1. bare Co(0001), surface Co atom (bonded to H and 9 Co, and to 2 B of the adsorbate; level with the adsorbate-free surface's top heavy atom) beside reacted B2H6 (split into B2H5 (on Co) and H (on Co)), coverage 1.19 per nm²: r2SCAN ΔSCF on r2SCAN+rVV10 geometries (remark: its lab check passed, but had no case like this; its calibration, in a metal, may not carry over; other products may be lower; about the mean of a spin-split line) Co 2p3/2 core-level binding energy relative to EF (calibrated against one experimental peak) 778.54 eV
2. CoSi₂(111) (bare, Si-Co-Si termination), surface Co atom (bonded to 7 Si, and to C of the adsorbate; 0.4 Å below the adsorbate-free surface's top heavy atom) beside reacted CF3 (split into CF2 (on Co and Si) and F (on Si)), surface coverage 0.91 nm⁻²: PBEsol ΔSCF on r2SCAN+rVV10 geometries (remark: its lab check passed, but had no case like this; its calibration, in a metal, may not carry over; other products may be lower) Co 2p3/2 core-level binding energy relative to EF (calibrated against one experimental peak) 778.57 eV